Simulation summary

W3Ru4SnB2 (space group P4/mbm) by GGA-PBE => shear modulus μ 98 GPa, Young's modulus 263 GPa
rock salt lithium chloride by GGA-PBE => shear modulus μ 20 GPa, Young's modulus 50 GPa; vs experiment: shear modulus = 20.04 GPa (rock salt, 300 K, Hill average of measured single-crystal constants, ultrasonic pulse), Young's modulus = 47.97 GPa (NaCl structure, polycrystal, 298 K, Voigt-Reuss-Hill average of single-crystal constants, from single-crystal elastic constants)
B2LuRu3 (space group P6/mmm) by r²SCAN => shear modulus μ 114 GPa, Young's modulus 295 GPa
CFe8Ga2 (space group Cmmm) by r²SCAN => shear modulus μ 49 GPa, Young's modulus 133 GPa
LiRuB (space group Fddd) by r²SCAN => shear modulus μ 38 GPa, Young's modulus 105 GPa
As2La4NiSb2 (space group P6_3/mmc) by r²SCAN => shear modulus μ 37 GPa, Young's modulus 95 GPa
rubidium pentafluoroaluminate (space group P4/mmm) by r2SCAN+rVV10 => shear modulus μ 20 GPa, Young's modulus 49 GPa
Fe2TiO5 (space group Cmcm) by r2SCAN+U => shear modulus μ 72.7 GPa, Young's modulus 193 GPa
B2CGd (space group Pmma) by r²SCAN => shear modulus μ 122 GPa, Young's modulus 290 GPa
AuGa3Hf2Sc3 (space group P6_3/mcm) by r²SCAN => shear modulus μ 38 GPa, Young's modulus 101 GPa
Ni2Si2Th (space group I4/mmm) by r²SCAN => shear modulus μ 82 GPa, Young's modulus 210 GPa
Zr4Al2C5 (space group P-3m1) by r²SCAN => shear modulus μ 145 GPa, Young's modulus 349 GPa
HfPRu (space group P-62m) by r²SCAN => shear modulus μ 100.1 GPa, Young's modulus 263 GPa
NiP2 (space group Pnnm) by r²SCAN => shear modulus μ 102 GPa, Young's modulus 251 GPa
CdHg2Se3 (space group Imm2) by r2SCAN+rVV10 => shear modulus μ 13 GPa, Young's modulus 36 GPa
half-Heusler HfIrSb (space group F-43m) by r²SCAN => shear modulus μ 79 GPa, Young's modulus 204 GPa
BaMg4P4Yb (space group P-3m1) by r²SCAN => shear modulus μ 44 GPa, Young's modulus 106 GPa
Ge2KRu2 (space group I4/mmm) by r²SCAN => shear modulus μ 41 GPa, Young's modulus 84 GPa
Al3Ni5 (space group Cmmm) by GGA-PBE => shear modulus μ 75 GPa, Young's modulus 196 GPa; vs experiment: Young's modulus = 196 GPa
ordered Ba0.5Sr0.5Ga2H2 (space group P-3m1) by r²SCAN => shear modulus μ 43.5 GPa, Young's modulus 100 GPa
Be3Ta (space group R-3m) by GGA-PBE => shear modulus μ 140.6 GPa, Young's modulus 328 GPa
CaMn4O15Si5 (space group P-1) by r2SCAN+U => shear modulus μ 49.9 GPa, Young's modulus 130 GPa
yttrium metaborate (space group Ibam) by r²SCAN => shear modulus μ 65 GPa, Young's modulus 171 GPa
BBeTi (space group Cmcm) by GGA-PBE => shear modulus μ 31 GPa, Young's modulus 86 GPa
Rb5AuP2 (space group R-3m) by r2SCAN+rVV10 => shear modulus μ 8.3 GPa, Young's modulus 22 GPa
MoS2Ti (space group P-3m1) by GGA-PBE => shear modulus μ 106 GPa, Young's modulus 263 GPa
AsCsO3 (space group Pbcm) by r2SCAN+rVV10 => shear modulus μ 17 GPa, Young's modulus 44 GPa
CoBeSi (space group Pnma) by r²SCAN => shear modulus μ 73 GPa, Young's modulus 189 GPa
MgP4 (space group P21/c) by r²SCAN => shear modulus μ 42 GPa, Young's modulus 103 GPa
B5Cr3MnZn (space group Cmcm) by r²SCAN => shear modulus μ 156 GPa, Young's modulus 371 GPa
LuO3Rh perovskite by r²SCAN => shear modulus μ 77 GPa, Young's modulus 206 GPa
In2Mg2O5 (space group Cmcm) by r²SCAN => shear modulus μ 73 GPa, Young's modulus 190 GPa